Simulation summary

The (110) surface of LaIr2As2 [P4/nmm] (8.7 Å film) was studied in PBE, where its density of states within about 0.2 eV of the Fermi level equals 0.528 states/eV per atom. an ordered Cs0.5Rb0.5(110) slab [Pm-3m, cubic] (20.3 Å thick layer) was studied in PBEsol (remark: doubtful), where its density of states within about 0.2 eV of the Fermi level equals 1.014 states/eV per atom. Within PBE, Zr substituting for Ti in HfTiN2 [P4/mmm] (12.5% Zr) is found to have a density of states within about 0.4 eV of the Fermi level of 0.377 states/eV per atom. Within PBEsol, Ag5PS4 [Cmc2_1, orthorhombic] is found to have a volume of 19.4 Å³/atom. Within PET-OMat-S (machine-learned potential), a neutral Ga-on-P antisite (site 3 of 4) in Ga3Al2P4As [Cm] (30-atom cell, from the pure elements) is found to have a defect formation energy of 3.14 eV. Within PBE, ordered Mg2Si0.75Ge0.25 [Pm-3m, cubic] is found to have a bulk modulus of 54 GPa. Within PBE, the (11-20) surface of Ga2PSb [P3m1] (4.1 Å film) is found to have an electron affinity of 3.77 eV. Within PBE, a Bi substitutional on Si (next to 4 C) in ordered Ge0.5SiSn0.5C [P3m1, trigonal] (1-in-8 replacement) is found to have a density of states within about 0.4 eV of the Fermi level of 0.141 states/eV per atom. a WMoN(110) slab [P2/m, monoclinic] (9.9 Å thick layer) was studied in PBE, where its surface energy equals 2.27 J/m2. Within revTPSS, Ni7PtGeSi3 [Pm, monoclinic] (remark: doubtful: it includes the strain energy of another functional's geometry) is found to have an energy of mixing from Ni8GeSi3 and Pt8GeSi3 in the Pm structure of 9.544 meV/atom. A nanosheet of 1T-chromium ditelluride (number of layers: 5) was studied in rev-vdW-DF2, where its mean distance to the nearest neighbour equals 2.684 Å, its height between the outermost atoms equals 27.59 Å and its mean spacing of the layers equals 6.104 Å. An In substitutional on Mo in NbMoSe4 [P-6m2, hexagonal] (1-in-4 replacement) was studied in rev-vdW-DF2, where its density of states within about 0.4 eV of the Fermi level equals 0.710 states/eV per atom. The (110) face of rubidium fluosilicate (Rb2SiF6) [Fm-3m, cubic] (6.1 Å thick layer) was studied in r2SCAN, where its electron affinity equals 0.79 eV. Within PW91, a GaAlNAs(11-20) slab [P3m1, trigonal] (5.4 Å thick layer) is found to have a theoretical band gap of 0.51 eV. A neutral missing W atom (next to 2 Se, 4 Te and 2 W) in ordered W0.5Mo0.5Se0.25Te1.75 [Pm, monoclinic] (cell size N_atoms = 24) was studied in r2SCAN+rVV10, where its mean outward shift of the defect site's first shell of neighbours equals 0.052 Å and its largest shift of a host atom equals 0.599 Å. Within rev-vdW-DF2, a Pb substitutional on Sb (site 1 of 2) in GeSb2S4 [R3m, rhombohedral] (1-in-8 replacement) is found to have a substitution energy of -0.48 eV.